Relaxed structures from a DFT study of interstitial O near the interface of Si4O5N2 on Si(001)

They can include metastable forms and reference structures, such as a clean host or a free molecule. Learned potentials proposed many of the starting structures, and made any amorphous part.

A periodic cell (H6N22O55Si154, charge -1, net moment 1 μB), relaxed in r2SCAN:
237
Lattice="11.5491 0 0 0 11.5491 0 -0.5436 -0.5228 28.8671" pbc="T T T"
O 10.913 7.287 0.16
O 0.408 11.34 0.281
O 3.309 11.317 0.312
Si 10.314 11.411 0.499
Si 9.301 3.835 0.579
O 5.159 6.017 0.59
Si 4.95 11.245 0.632
Si 2.205 3.554 0.656
Si 4.576 7.525 0.653
Si 5.207 3.28 0.832
Si 9.47 7.441 1.008
Si 2.277 7.582 1.014
Si 1.852 11.345 1.114
Si 9.564 1.778 1.808
O 5.562 8.07 1.829
Si 5.478 5.231 2.041
Si 1.792 5.519 2.018
Si 9.555 9.576 1.958
Si 5.491 1.45 2.133
Si 1.84 1.821 2.225
Si 9.374 5.51 2.232
Si 5.538 9.657 2.289
Si 1.822 9.419 2.376
Si 7.588 1.718 3.257
Si 11.357 1.852 3.406
Si 7.389 5.604 3.421
Si 11.403 5.556 3.423
Si 7.621 9.648 3.389
Si 3.648 5.555 3.5
Si 11.342 9.45 3.511
Si 3.699 1.721 3.625
Si 3.691 9.56 3.738
Si 7.492 3.646 4.734
Si 7.5 7.608 4.71
Si 7.587 -0.068 4.817
Si 11.354 7.493 4.813
Si 11.366 11.443 4.784
Si 3.695 3.683 4.911
Si 11.377 3.699 4.853
Si 3.695 7.507 4.874
Si 3.645 11.445 5.049
Si 9.409 7.528 6.139
Si 9.479 -0.11 6.194
Si 1.742 3.683 6.233
Si 5.639 3.676 6.212
Si 9.413 3.7 6.157
Si 1.733 7.531 6.188
Si 5.638 7.554 6.184
Si 5.66 11.426 6.222
Si 1.67 11.431 6.254
Si 9.421 5.625 7.538
Si 1.709 9.47 7.535
Si 5.615 9.479 7.549
Si 9.445 9.474 7.506
Si 1.722 1.783 7.608
Si 5.62 1.773 7.587
Si 9.454 1.796 7.563
Si 1.741 5.625 7.576
Si 5.641 5.625 7.55
Si 3.676 1.759 8.919
Si 7.534 1.772 8.932
Si 3.693 5.635 8.919
Si 7.53 5.629 8.944
Si 11.352 5.63 8.928
Si 3.647 9.492 8.874
Si 7.539 9.485 8.905
Si 11.356 9.484 8.904
Si 11.361 1.784 8.955
Si -0.182 -0.157 10.306
Si 3.656 -0.163 10.277
Si 7.52 -0.152 10.293
Si -0.175 3.698 10.301
Si 3.68 3.681 10.267
Si 7.518 3.687 10.281
Si -0.177 7.586 10.275
Si 3.656 7.593 10.262
Si 7.529 7.577 10.28
Si 5.572 -0.152 11.636
Si 1.768 3.663 11.645
Si 5.594 3.693 11.635
Si 9.434 3.65 11.625
Si 9.46 7.603 11.629
Si 5.582 7.657 11.61
Si 1.757 -0.163 11.676
Si 9.44 -0.144 11.66
Si 1.743 7.562 11.657
Si 9.489 5.616 12.861
Si 5.527 5.7 12.865
Si 5.567 1.751 13.004
Si 1.752 5.593 12.976
Si 9.419 9.511 13.048
Si 1.743 1.755 13.061
Si 9.432 1.756 13.05
Si 1.796 9.474 13.067
Si 5.625 9.542 13.085
Si 7.514 5.779 14.053
Si -0.206 5.441 14.285
Si 3.681 5.685 14.339
Si -0.197 1.694 14.434
Si 7.473 1.723 14.386
Si 3.684 1.797 14.424
Si -0.185 9.451 14.354
Si 3.728 9.495 14.49
Si 7.546 9.631 14.519
Si 7.322 3.857 15.288
Si -0.188 7.422 15.492
Si 7.507 7.555 15.6
Si 3.651 3.773 15.734
Si -0.199 -0.248 15.812
Si 3.73 -0.098 15.828
Si -0.28 3.575 15.845
Si 3.757 7.545 15.847
Si 7.615 -0.017 16.068
Si 9.055 3.848 16.747
Si 5.629 4.448 16.811
Si 9.461 7.093 16.779
Si 1.659 7.228 16.873
Si 1.731 0.129 17.045
H 1.681 1.624 17.018
Si 5.763 6.802 16.958
Si 1.735 4.104 17.081
Si 5.574 -0.044 17.324
N 9.256 5.428 17.398
Si 9.68 -0.05 17.488
O 1.69 5.699 17.453
O 8.304 2.755 17.798
O 1.334 8.21 18.14
O 5.355 10.106 18.226
O 6.042 3.95 18.361
N 9.774 7.612 18.431
N 5.65 1.336 18.458
O 2.046 3.439 18.537
O 6.263 6.982 18.521
O 9.485 10.218 18.474
O 10.248 1.099 18.559
Si 6.9 2.594 18.622
Si 9.666 5.979 18.938
Si 1.837 -0.056 19.403
Si 9.392 8.92 19.434
O 11.068 5.359 19.457
N 3.558 -0.11 19.638
O 3.403 8.665 19.603
Si 4.423 9.932 19.569
Si 1.779 8.44 19.672
Si 4.546 1.304 19.826
Si 7.122 7.057 19.895
N 1.031 1.441 20.035
N 7.801 8.654 20.024
Si 10.852 1.3 20.069
O 7.406 2.316 20.128
Si 1.929 2.971 20.074
N 8.457 5.906 20.125
N 1.184 10.023 20.137
O 1.31 7.092 20.543
N 3.486 2.487 20.639
O 7.573 -0.311 20.813
Si 0.428 5.682 20.761
O 10.372 9.016 20.781
O 5.417 9.698 20.825
O 10.145 2.501 20.908
O 1.337 4.293 20.922
O 10.549 -0.015 20.953
H 6.132 6.84 20.951
Si 7.022 9.738 21.076
Si 7.062 1.173 21.249
Si -0.13 10.202 21.226
N 5.386 1.133 21.373
Si 9.015 5.641 21.725
N 10.76 5.867 22.012
H 2.951 0.453 22.134
Si 3.9 1.568 22.115
O 8.631 4.155 22.24
Si 9.259 2.67 22.277
O 8.007 1.645 22.473
O 8.109 6.695 22.558
O 7.324 9.27 22.613
O 0.493 10.386 22.722
Si 7.237 7.813 23.322
O 5.649 7.425 23.37
O 10.19 2.441 23.569
O 3.956 2.031 23.677
H 1.276 4.739 23.728
Si 10.97 6.162 23.704
O 10.812 7.749 24.057
Si 1.001 10.895 24.202
H 7.08 4.381 24.323
N 0.867 5.462 24.306
O 3.232 8.086 24.34
O 2.513 -0.075 24.397
O 9.658 5.54 24.452
O 0.067 0.569 24.683
Si 4.713 7.507 24.691
Si 3.585 1.026 24.944
N 7.844 7.744 24.923
Si 10.482 1.675 24.959
N 0.882 9.479 25.147
N 7.117 4.947 25.16
Si 8.393 6.079 25.316
Si 10.907 8.749 25.339
O 4.918 0.252 25.436
O 4.608 6.018 25.367
O 9.794 9.916 25.422
O 9.197 0.92 25.594
Si 2.204 8.498 25.552
N 5.384 8.611 25.825
O 10.971 2.8 25.994
Si 1.355 5.544 25.965
Si 7.065 8.823 26.039
N 7.277 10.544 26.026
O 3.034 1.941 26.157
Si 5.741 5.135 26.163
O 1.819 7.071 26.219
Si 8.904 11.012 26.241
O 2.485 4.463 26.384
Si 5.939 -0.092 26.667
O 10.876 7.905 26.711
O 2.97 9.379 26.656
N 5.106 3.664 26.79
N 8.875 6.142 26.941
Si 3.41 3.286 27.023
N 0.014 5.256 27.009
Si 4.462 9.093 27.18
O 6.496 1.29 27.303
Si -0.388 3.621 27.366
O 6.3 6.027 27.409
Si 10.461 6.504 27.426
O 7.463 8.371 27.553
O 9.238 11.008 27.829
Si 6.089 2.748 27.931
N 5.111 10.525 27.89
Si 7.633 6.784 27.951
O 0.746 2.83 28.186
O 4.376 7.869 28.212
O 9.915 3.614 28.359
O 7.455 3.438 28.453
H 1.212 7.31 28.527
N 3.203 2.991 28.734

A periodic cell (H6N22O55Si154, charge -2), relaxed in r2SCAN:
237
Lattice="11.5491 0 0 0 11.5491 0 -0.5436 -0.5228 28.8671" pbc="T T T"
O 10.912 7.29 0.154
O 0.414 11.336 0.256
O 3.308 11.317 0.295
Si 10.322 11.413 0.496
Si 9.299 3.833 0.575
O 5.158 6.017 0.581
Si 4.573 7.524 0.644
Si 4.947 11.247 0.631
Si 2.206 3.557 0.655
Si 5.206 3.281 0.831
Si 9.47 7.445 1.009
Si 2.277 7.581 1.011
Si 1.853 11.345 1.102
Si 9.563 1.775 1.799
O 5.569 8.076 1.806
Si 5.477 5.231 2.035
Si 1.789 5.519 2.014
Si 9.554 9.582 1.953
Si 5.49 1.449 2.126
Si 1.837 1.821 2.215
Si 9.372 5.509 2.225
Si 5.541 9.659 2.282
Si 1.823 9.421 2.369
Si 7.587 1.721 3.244
Si 11.355 1.85 3.397
Si 7.387 5.606 3.415
Si 11.399 5.559 3.417
Si 7.622 9.649 3.383
Si 3.647 5.556 3.493
Si 11.342 9.451 3.507
Si 3.697 1.724 3.614
Si 3.693 9.56 3.73
Si 7.484 3.646 4.73
Si 7.5 7.609 4.709
Si 7.587 -0.065 4.81
Si 11.372 3.7 4.845
Si 11.351 7.495 4.812
Si 11.366 11.443 4.781
Si 3.691 3.684 4.905
Si 3.692 7.508 4.872
Si 3.646 11.446 5.041
Si 9.408 3.702 6.149
Si 9.406 7.529 6.139
Si 9.478 -0.11 6.189
Si 1.737 3.686 6.226
Si 5.634 3.682 6.21
Si 1.73 7.533 6.186
Si 5.636 7.556 6.181
Si 1.672 11.43 6.249
Si 5.66 11.428 6.216
Si 5.633 5.627 7.545
Si 9.42 5.625 7.531
Si 1.708 9.47 7.532
Si 5.612 9.483 7.543
Si 9.441 9.476 7.501
Si 1.719 1.785 7.6
Si 5.616 1.775 7.581
Si 9.451 1.798 7.554
Si 1.735 5.626 7.57
Si 3.672 1.761 8.914
Si 7.531 1.775 8.925
Si 11.357 1.786 8.948
Si 3.687 5.638 8.916
Si 7.526 5.632 8.936
Si 11.349 5.63 8.924
Si 3.646 9.493 8.874
Si 7.536 9.488 8.901
Si 11.353 9.487 8.9
Si -0.188 -0.153 10.303
Si 3.651 -0.16 10.276
Si 7.515 -0.149 10.29
Si -0.177 3.699 10.299
Si 3.676 3.683 10.264
Si 7.514 3.689 10.275
Si -0.181 7.588 10.271
Si 3.651 7.593 10.263
Si 7.525 7.58 10.275
Si 5.567 -0.148 11.631
Si 1.765 3.663 11.641
Si 5.589 3.696 11.63
Si 9.43 3.652 11.619
Si 9.456 7.608 11.622
Si 5.579 7.66 11.604
Si 1.751 -0.159 11.67
Si 9.435 -0.14 11.657
Si 1.738 7.565 11.651
Si 9.484 5.62 12.854
Si 5.524 5.703 12.86
Si 5.561 1.755 13
Si 9.425 1.759 13.048
Si 1.748 5.597 12.969
Si 9.413 9.513 13.045
Si 1.74 1.757 13.059
Si 1.79 9.477 13.058
Si 5.622 9.546 13.079
Si 7.51 5.781 14.051
Si -0.211 5.447 14.281
Si 3.679 5.69 14.336
Si -0.202 1.7 14.433
Si 7.466 1.728 14.386
Si 3.679 1.801 14.423
Si -0.188 9.454 14.35
Si 3.722 9.499 14.484
Si 7.54 9.633 14.52
Si 7.313 3.861 15.289
Si -0.193 7.425 15.489
Si 7.499 7.558 15.599
Si 3.646 3.779 15.73
Si -0.207 -0.245 15.808
Si 3.726 -0.095 15.824
Si -0.285 3.583 15.841
Si 3.753 7.551 15.842
Si 7.612 -0.017 16.063
Si 9.051 3.852 16.742
Si 5.62 4.455 16.809
Si 9.455 7.098 16.771
Si 1.656 7.231 16.866
Si 1.726 0.134 17.039
H 1.672 1.628 17.029
Si 5.755 6.803 16.954
Si 1.731 4.113 17.074
Si 5.572 -0.043 17.316
N 9.25 5.433 17.396
Si 9.674 -0.044 17.481
O 1.689 5.707 17.461
O 8.303 2.763 17.804
O 1.331 8.213 18.138
O 5.354 10.111 18.229
O 6.035 3.952 18.363
N 9.77 7.617 18.429
N 5.648 1.336 18.458
O 2.041 3.446 18.534
O 6.257 6.989 18.521
O 9.484 10.228 18.478
O 10.243 1.103 18.56
Si 6.896 2.599 18.617
Si 9.663 5.984 18.932
Si 1.833 -0.053 19.393
Si 9.39 8.926 19.429
O 11.063 5.363 19.456
N 3.553 -0.107 19.64
O 3.399 8.67 19.607
Si 4.42 9.937 19.568
Si 1.775 8.444 19.667
Si 4.543 1.307 19.82
Si 7.119 7.062 19.889
N 1.028 1.446 20.033
N 7.799 8.659 20.023
Si 10.849 1.304 20.065
O 7.401 2.321 20.127
Si 1.925 2.975 20.068
N 8.455 5.911 20.122
N 1.18 10.027 20.135
O 1.307 7.096 20.542
N 3.482 2.491 20.635
O 7.569 -0.307 20.815
Si 0.425 5.685 20.756
O 10.368 9.021 20.781
O 5.413 9.702 20.826
O 10.142 2.505 20.906
O 1.334 4.296 20.92
H 6.135 6.845 20.95
O 10.547 -0.009 20.955
Si 7.019 9.741 21.073
Si 7.057 1.178 21.245
Si -0.133 10.207 21.222
N 5.381 1.135 21.371
Si 9.014 5.645 21.719
N 10.758 5.87 22.008
H 2.944 0.457 22.13
Si 3.894 1.571 22.108
O 8.63 4.16 22.238
Si 9.255 2.674 22.273
O 8.002 1.651 22.471
O 8.109 6.698 22.556
O 7.321 9.272 22.611
O 0.491 10.389 22.719
Si 7.236 7.816 23.318
O 5.647 7.425 23.365
O 10.187 2.442 23.565
O 3.951 2.034 23.671
H 1.272 4.739 23.723
Si 10.968 6.165 23.7
O 10.811 7.752 24.051
Si 0.999 10.898 24.197
H 7.08 4.385 24.317
N 0.866 5.464 24.3
O 3.231 8.086 24.332
O 2.511 -0.073 24.392
O 9.657 5.543 24.448
O 0.067 0.572 24.679
Si 4.713 7.508 24.687
Si 3.584 1.029 24.939
N 7.843 7.747 24.918
Si 10.48 1.678 24.957
N 0.88 9.481 25.141
N 7.116 4.951 25.154
Si 8.392 6.083 25.314
Si 10.905 8.752 25.335
O 4.916 0.253 25.427
O 4.608 6.019 25.361
O 9.794 9.919 25.414
Si 2.203 8.5 25.544
O 9.196 0.921 25.589
N 5.383 8.614 25.817
O 10.969 2.805 25.988
Si 1.354 5.545 25.96
Si 7.063 8.825 26.035
N 7.276 10.546 26.019
O 3.032 1.944 26.149
Si 5.74 5.136 26.159
O 1.817 7.074 26.21
Si 8.902 11.013 26.24
O 2.486 4.465 26.374
O 2.971 9.385 26.643
Si 5.937 -0.092 26.663
O 10.875 7.907 26.704
N 5.105 3.666 26.782
N 8.874 6.146 26.936
Si 3.41 3.288 27.02
N 0.012 5.258 27.002
Si 4.46 9.095 27.175
O 6.494 1.293 27.292
Si -0.388 3.623 27.364
O 6.302 6.032 27.401
Si 10.46 6.506 27.424
O 7.461 8.373 27.547
O 9.238 11.007 27.823
Si 6.087 2.748 27.93
N 5.11 10.525 27.883
Si 7.633 6.786 27.951
O 0.752 2.836 28.175
O 4.365 7.863 28.194
O 7.459 3.439 28.435
O 9.913 3.613 28.351
H 1.214 7.311 28.524
N 3.204 2.993 28.726

A periodic cell (H6N22O55Si154, charge -1, net moment 1 μB), relaxed in r2SCAN:
237
Lattice="11.5491 0 0 0 11.5491 0 -0.5436 -0.5228 28.8671" pbc="T T T"
O 10.91 7.287 0.168
O 0.403 11.343 0.281
O 3.305 11.319 0.315
Si 10.309 11.42 0.498
Si 9.298 3.838 0.576
O 5.153 6.016 0.593
Si 4.945 11.244 0.639
Si 2.196 3.556 0.662
Si 4.57 7.524 0.654
Si 5.199 3.279 0.837
Si 9.466 7.444 1.014
Si 2.271 7.579 1.017
Si 1.847 11.346 1.114
Si 9.559 1.783 1.809
O 5.557 8.069 1.83
Si 5.473 5.231 2.043
Si 1.785 5.519 2.023
Si 9.549 9.581 1.956
Si 5.485 1.449 2.137
Si 1.833 1.821 2.228
Si 9.373 5.51 2.232
Si 5.532 9.656 2.292
Si 1.815 9.419 2.374
Si 7.583 1.719 3.257
Si 11.35 1.854 3.407
Si 7.386 5.602 3.421
Si 11.397 5.556 3.428
Si 7.616 9.649 3.388
Si 3.643 5.553 3.503
Si 11.335 9.452 3.51
Si 3.692 1.722 3.626
Si 3.683 9.559 3.738
Si 7.486 3.645 4.736
Si 7.496 7.607 4.707
Si 7.582 -0.068 4.815
Si 11.347 7.496 4.813
Si 11.359 11.444 4.782
Si 3.69 3.681 4.915
Si 11.37 3.698 4.857
Si 3.688 7.506 4.873
Si 3.636 11.444 5.046
Si 9.402 7.53 6.139
Si 9.473 -0.11 6.192
Si 1.736 3.681 6.236
Si 5.635 3.672 6.216
Si 9.406 3.697 6.161
Si 1.726 7.531 6.186
Si 5.632 7.552 6.179
Si 5.652 11.425 6.214
Si 1.663 11.431 6.251
Si 5.635 5.625 7.547
Si 9.413 5.626 7.537
Si 1.7 9.472 7.531
Si 5.604 9.48 7.538
Si 9.437 9.477 7.506
Si 1.716 1.779 7.61
Si 5.616 1.764 7.588
Si 9.447 1.791 7.567
Si 1.734 5.625 7.575
Si 3.672 1.751 8.92
Si 7.527 1.758 8.938
Si 3.688 5.635 8.915
Si 7.523 5.632 8.942
Si 11.346 5.631 8.925
Si 3.64 9.495 8.865
Si 7.523 9.491 8.894
Si 11.35 9.486 8.902
Si 11.355 1.777 8.956
Si -0.185 -0.16 10.313
Si 3.651 -0.172 10.283
Si 7.508 -0.168 10.308
Si -0.181 3.696 10.293
Si 3.677 3.677 10.258
Si 7.507 3.682 10.268
Si -0.183 7.589 10.271
Si 3.648 7.599 10.251
Si 7.515 7.589 10.267
Si 9.423 3.644 11.606
Si 1.765 3.656 11.632
Si 5.587 3.694 11.629
Si 1.741 7.563 11.65
Si 9.444 7.624 11.61
Si 5.571 7.673 11.599
Si 1.756 -0.174 11.685
Si 5.556 -0.155 11.658
Si 9.436 -0.171 11.669
Si 9.45 5.631 12.81
Si 5.517 5.713 12.839
Si 9.4 1.746 13.027
Si 5.544 1.764 13.015
Si 1.75 5.588 12.955
Si 1.739 1.753 13.055
Si 1.8 9.461 13.08
Si 5.62 9.534 13.109
Si 9.45 9.491 13.087
Si 7.497 5.797 14.032
Si -0.245 5.44 14.201
Si 3.684 5.693 14.321
Si -0.223 1.639 14.387
Si 7.456 1.738 14.39
Si 3.661 1.821 14.446
Si -0.143 9.386 14.419
Si 3.718 9.477 14.521
Si 7.557 9.635 14.528
Si 7.219 3.886 15.26
Si -0.099 7.315 15.549
Si 7.543 7.553 15.597
Si 11.018 3.558 15.671
Si -0.179 -0.258 15.816
Si 3.741 -0.092 15.824
Si 3.619 3.824 15.753
Si 3.757 7.509 15.876
Si 7.622 -0.002 16.071
Si 8.932 3.864 16.708
Si 5.592 4.47 16.816
Si 9.501 7.061 16.776
O 0.489 3.784 16.944
Si 1.756 0.193 17.03
Si 5.793 6.811 16.952
Si 1.741 6.922 16.974
H 1.755 1.686 17.052
Si 5.579 -0.033 17.327
Si 1.932 4.469 17.266
N 9.289 5.399 17.415
Si 9.692 -0.031 17.48
O 8.26 2.738 17.767
O 1.373 7.938 18.229
O 5.363 10.114 18.223
O 6.024 3.958 18.359
N 9.787 7.612 18.421
O 10.262 1.131 18.532
N 5.641 1.342 18.468
O 6.295 6.981 18.515
O 9.5 10.232 18.462
Si 6.878 2.601 18.621
O 2.338 3.83 18.715
Si 9.715 5.978 18.946
Si 1.867 -0.029 19.367
Si 9.411 8.93 19.416
O 11.152 5.434 19.474
O 3.428 8.67 19.602
Si 4.442 9.941 19.573
N 3.575 -0.102 19.652
Si 1.813 8.406 19.705
Si 4.565 1.307 19.854
N 1.088 1.545 19.939
Si 7.155 7.055 19.887
Si 10.907 1.366 20.021
N 7.825 8.654 20.017
O 7.407 2.324 20.122
Si 2.011 3.069 20.114
N 8.497 5.908 20.128
N 1.205 10.022 20.08
N 3.529 2.492 20.694
O 1.358 7.116 20.676
O 7.606 -0.314 20.799
Si 0.454 5.711 20.833
O 10.386 9.056 20.765
O 5.442 9.703 20.821
O 10.649 0.043 20.912
O 10.176 2.539 20.883
H 6.164 6.831 20.94
O 1.337 4.309 21.029
Si 7.047 9.738 21.07
Si 7.092 1.169 21.24
Si -0.092 10.225 21.189
N 5.419 1.111 21.392
Si 9.021 5.643 21.736
N 10.753 5.879 22.039
Si 3.937 1.551 22.145
H 2.995 0.429 22.157
O 8.639 4.154 22.24
Si 9.29 2.679 22.259
O 8.055 1.635 22.452
O 8.101 6.688 22.565
O 7.341 9.268 22.608
O 0.532 10.386 22.691
Si 7.238 7.816 23.324
O 5.647 7.437 23.372
O 10.218 2.452 23.555
O 3.976 2.026 23.701
H 1.268 4.743 23.734
Si 10.961 6.163 23.728
O 10.796 7.748 24.078
Si 1.006 10.891 24.185
H 7.079 4.378 24.337
N 0.862 5.464 24.316
O 3.231 8.09 24.342
O 2.513 -0.073 24.406
O 9.65 5.533 24.468
O 0.061 0.558 24.658
Si 4.713 7.513 24.694
Si 10.491 1.677 24.945
N 7.84 7.747 24.928
Si 3.584 1.023 24.962
N 0.879 9.479 25.137
N 7.111 4.949 25.171
Si 8.386 6.083 25.326
O 4.605 6.024 25.37
Si 10.905 8.755 25.352
O 9.793 9.921 25.431
O 4.913 0.246 25.454
O 9.2 0.928 25.58
Si 2.201 8.501 25.552
N 5.382 8.617 25.83
O 10.988 2.794 25.986
Si 1.352 5.548 25.973
Si 7.063 8.829 26.044
N 7.277 10.551 26.032
O 3.028 1.941 26.169
Si 5.734 5.14 26.17
O 1.816 7.076 26.223
Si 8.903 11.025 26.24
O 2.481 4.466 26.393
Si 5.94 -0.091 26.681
O 10.878 7.915 26.727
O 2.966 9.384 26.657
N 5.098 3.669 26.797
N 8.87 6.152 26.95
Si 3.404 3.288 27.032
N 0.006 5.258 27.013
Si 4.457 9.096 27.184
O 6.494 1.294 27.313
Si -0.393 3.619 27.36
O 6.295 6.034 27.415
Si 10.458 6.51 27.434
O 7.459 8.378 27.559
O 9.236 11.031 27.828
Si 6.081 2.751 27.939
N 5.11 10.524 27.9
Si 7.627 6.791 27.958
O 0.736 2.834 28.193
O 4.365 7.87 28.213
O 9.897 3.6 28.337
O 7.44 3.448 28.466
H 1.21 7.305 28.529
N 3.194 2.993 28.741

A periodic cell (H6N22O55Si154, charge -1, net moment 1 μB), relaxed in r2SCAN:
237
Lattice="11.5491 0 0 0 11.5491 0 -0.5436 -0.5228 28.8671" pbc="T T T"
O 10.911 7.288 0.171
O 0.406 11.347 0.284
O 3.307 11.324 0.314
Si 10.312 11.415 0.505
Si 9.299 3.834 0.572
O 5.148 6.02 0.589
Si 4.948 11.25 0.631
Si 2.2 3.556 0.666
Si 4.572 7.531 0.652
Si 5.199 3.277 0.836
Si 9.467 7.449 1.016
Si 2.276 7.588 1.018
Si 1.851 11.351 1.116
Si 9.565 1.783 1.811
O 5.564 8.074 1.824
Si 5.475 5.233 2.037
Si 1.794 5.525 2.021
Si 9.558 9.583 1.965
Si 5.491 1.451 2.138
Si 1.84 1.824 2.233
Si 9.381 5.51 2.227
Si 5.541 9.662 2.285
Si 1.824 9.426 2.379
Si 7.589 1.722 3.259
Si 11.357 1.856 3.411
Si 7.392 5.605 3.414
Si 11.406 5.561 3.423
Si 7.622 9.654 3.389
Si 3.651 5.561 3.502
Si 11.346 9.458 3.516
Si 3.701 1.724 3.63
Si 3.696 9.568 3.738
Si 7.495 3.652 4.734
Si 7.505 7.61 4.704
Si 7.59 -0.063 4.82
Si 11.36 7.499 4.812
Si 11.37 11.448 4.79
Si 3.699 3.689 4.912
Si 11.382 3.706 4.854
Si 3.7 7.514 4.872
Si 3.651 11.449 5.055
Si 9.414 7.534 6.133
Si 9.482 -0.104 6.197
Si 1.747 3.69 6.234
Si 5.643 3.684 6.212
Si 9.418 3.708 6.155
Si 1.739 7.538 6.187
Si 5.644 7.561 6.179
Si 5.666 11.434 6.228
Si 1.676 -0.112 6.258
Si 5.646 5.635 7.546
Si 9.428 5.635 7.533
Si 1.716 9.475 7.538
Si 5.622 9.483 7.548
Si 9.451 9.476 7.505
Si 1.73 1.791 7.61
Si 5.63 1.785 7.591
Si 9.462 1.805 7.561
Si 1.748 5.633 7.575
Si 3.684 1.769 8.921
Si 7.546 1.789 8.934
Si 3.7 5.647 8.916
Si 7.538 5.641 8.935
Si 11.359 5.641 8.925
Si 3.657 9.499 8.875
Si 7.546 9.484 8.903
Si 11.362 9.49 8.904
Si 11.368 1.792 8.955
Si -0.171 -0.15 10.304
Si 3.668 -0.156 10.277
Si 7.531 -0.146 10.277
Si -0.168 3.711 10.296
Si 3.694 3.696 10.264
Si 7.536 3.71 10.28
Si -0.17 7.594 10.278
Si 3.662 7.601 10.266
Si 7.535 7.577 10.284
Si 5.593 -0.151 11.624
Si 9.443 -0.139 11.647
Si 1.777 3.682 11.634
Si 5.61 3.706 11.629
Si 9.451 3.681 11.632
Si 9.467 7.607 11.632
Si 5.588 7.652 11.616
Si 1.769 -0.158 11.675
Si 1.75 7.584 11.663
Si 9.52 5.638 12.896
Si 5.532 5.697 12.883
Si 1.762 1.774 13.04
Si 5.6 1.758 12.981
Si 9.424 1.767 13.024
Si 1.76 5.61 12.971
Si 9.422 9.519 13.038
Si 1.804 9.49 13.084
Si 5.643 9.544 13.074
Si 7.527 5.782 14.06
Si -0.159 5.5 14.33
Si -0.199 1.742 14.379
Si 7.487 1.728 14.392
Si 3.718 1.824 14.382
Si 3.668 5.684 14.352
Si -0.198 9.492 14.355
Si 3.763 9.509 14.488
Si 7.556 9.626 14.518
Si 7.331 3.863 15.3
Si -0.143 7.474 15.553
Si 7.536 7.551 15.61
Si 3.661 3.771 15.73
Si -0.217 -0.155 15.773
Si 3.744 -0.039 15.796
Si 11.243 3.599 15.809
Si 3.797 7.521 15.842
Si 7.613 -0.024 16.068
Si 9.055 3.857 16.773
Si 5.633 4.443 16.823
Si 9.49 7.095 16.799
Si 1.726 7.913 16.882
H 1.772 1.771 17.017
Si 1.736 3.283 17.007
Si 5.792 6.795 16.962
Si 1.745 11.165 16.997
O 1.824 9.516 17.089
Si 5.566 -0.054 17.313
N 9.313 5.427 17.428
Si 9.673 -0.04 17.474
O 8.3 2.761 17.811
O 5.335 10.091 18.208
O 6.035 3.938 18.371
O 1.461 7.439 18.423
N 9.799 7.624 18.441
O 10.223 1.11 18.549
N 5.648 1.321 18.456
O 6.286 6.963 18.525
O 9.508 10.219 18.459
Si 6.894 2.582 18.63
O 1.963 3.68 18.588
Si 9.727 5.996 18.969
Si 1.83 -0.091 19.345
Si 9.399 8.93 19.433
O 11.136 5.417 19.51
N 3.547 -0.136 19.627
O 3.426 8.619 19.625
Si 4.418 9.907 19.563
Si 4.536 1.28 19.815
Si 1.826 8.274 19.774
N 1.042 1.449 19.946
Si 7.149 7.05 19.895
Si 10.864 1.292 20.044
N 7.805 8.657 20.01
O 7.396 2.304 20.136
Si 1.919 2.996 20.071
N 8.492 5.912 20.135
N 1.188 9.92 20.059
N 3.482 2.485 20.604
O 7.572 -0.32 20.815
O 1.35 7.077 20.85
O 10.359 9.003 20.792
O 5.42 9.696 20.816
O 10.616 -0.042 20.913
O 10.149 2.468 20.913
Si 0.447 5.666 20.867
O 1.326 4.251 21.012
H 6.159 6.832 20.951
Si 7.023 9.727 21.072
Si -0.091 10.156 21.188
Si 7.049 1.16 21.253
N 5.369 1.117 21.368
Si 9.007 5.618 21.743
H 2.911 0.477 22.116
Si 3.882 1.574 22.098
N 10.734 5.824 22.063
O 8.604 4.128 22.228
Si 9.249 2.65 22.275
O 7.999 1.623 22.477
O 8.092 6.665 22.578
O 7.322 9.248 22.606
O 0.553 10.356 22.677
Si 7.227 7.798 23.327
O 5.637 7.418 23.375
O 10.175 2.445 23.574
O 3.945 2.032 23.662
Si 10.949 6.141 23.741
H 1.254 4.718 23.753
O 10.789 7.73 24.082
Si 1.008 10.878 24.17
N 0.856 5.45 24.327
O 3.224 8.083 24.342
O 2.514 -0.08 24.391
H 7.072 4.37 24.351
O 9.64 5.515 24.488
O 0.053 0.545 24.624
Si 4.704 7.507 24.696
Si 3.58 1.029 24.934
Si 10.492 1.664 24.949
N 7.831 7.74 24.931
N 0.873 9.473 25.133
N 7.102 4.946 25.181
Si 8.377 6.078 25.336
Si 10.9 8.744 25.349
O 4.917 0.264 25.43
O 4.596 6.023 25.383
O 9.787 9.91 25.433
O 9.213 0.919 25.608
Si 2.194 8.495 25.55
N 5.375 8.619 25.824
O 11.017 2.778 25.983
Si 1.348 5.543 25.979
Si 7.056 8.828 26.042
N 7.273 10.55 26.026
O 3.028 1.944 26.148
Si 5.727 5.14 26.179
O 1.811 7.071 26.226
Si 8.901 11.012 26.249
O 2.477 4.464 26.403
Si 5.935 -0.085 26.664
O 10.877 7.908 26.727
O 2.958 9.383 26.653
N 5.095 3.667 26.8
Si 3.402 3.282 27.028
N 0.001 5.251 27.018
N 8.864 6.153 26.959
Si 4.451 9.102 27.177
O 6.494 1.296 27.303
Si -0.391 3.609 27.357
O 6.29 6.035 27.423
Si 10.454 6.505 27.437
O 7.449 8.381 27.559
O 9.229 11.005 27.838
Si 6.079 2.748 27.938
N 5.101 10.535 27.885
Si 7.621 6.796 27.964
O 0.731 2.831 28.204
O 4.366 7.88 28.212
O 9.886 3.578 28.316
O 7.433 3.448 28.475
H 1.209 7.317 28.532
N 3.193 2.982 28.738
